CsRb3Gd4Te8 (R-3m)
functional: HSE06
lowest q = 0 optical phonon frequency ν_opt (minus sign if imaginary): 41.90 cm-1

C13H10N4S5 (C2), at 2 GPa
functional: PET-OMat-S+D3(BJ) (machine-learned potential)
lowest q = 0 optical phonon frequency ν_opt (minus sign if imaginary): -35.34 cm-1

Rb3CoH6 (Fm-3m)
functional: SevenNet-l3i5 (machine-learned potential)
lowest q = 0 optical phonon frequency ν_opt (minus sign if imaginary): 74.32 cm-1

LaTlTe2 (R-3m)
functional: optB88-vdW
lowest q = 0 optical phonon frequency ν_opt (minus sign if imaginary): 42.29 cm-1

MoPt4 (R-3m)
functional: HSE06
lowest q = 0 optical phonon frequency ν_opt (minus sign if imaginary): 39.60 cm-1

Cs2La2TeSe3 (P3m1)
functional: r2SCAN
lowest q = 0 optical phonon frequency ν_opt (minus sign if imaginary): 28.52 cm-1

Y4BiSbS4 (P4/mmm)
functional: MACE-MPA-0 (machine-learned potential)
lowest q = 0 optical phonon frequency ν_opt (minus sign if imaginary): -38.70 cm-1

SrGaAlS4 (P4/nbm)
functional: PET-OMat-S (machine-learned potential)
lowest q = 0 optical phonon frequency ν_opt (minus sign if imaginary): 55.22 cm-1

KInS (Cmcm)
functional: PET-MAD-S 1.6 (machine-learned potential)
lowest q = 0 optical phonon frequency ν_opt (minus sign if imaginary): 56.47 cm-1

Sr3Ru2S7 (I4/mmm)
functional: MACE-MPA-0 (machine-learned potential)
lowest q = 0 optical phonon frequency ν_opt (minus sign if imaginary): 28.75 cm-1

BaPb2Te3 (P-3m1)
functional: PET-MAD-S 1.6 (machine-learned potential)
lowest q = 0 optical phonon frequency ν_opt (minus sign if imaginary): 20.76 cm-1

Al9Tl3N2 (P-3m1)
functional: HSE06
lowest q = 0 optical phonon frequency ν_opt (minus sign if imaginary): -182.5 cm-1

TaNbAsSb (Cm)
functional: PET-MAD-S 1.6 (machine-learned potential)
lowest q = 0 optical phonon frequency ν_opt (minus sign if imaginary): 88.61 cm-1

GaP (R-3m), shear strain of +1.5% between the [11-20] and [1-100] directions
functional: PBEsol
lowest q = 0 optical phonon frequency ν_opt (minus sign if imaginary): 70.78 cm-1

Cd2SnS3 (Immm)
functional: PBEsol
lowest q = 0 optical phonon frequency ν_opt (minus sign if imaginary): 54.18 cm-1

In6N2P3As (P3m1)
functional: PBEsol
lowest q = 0 optical phonon frequency ν_opt (minus sign if imaginary): 28.60 cm-1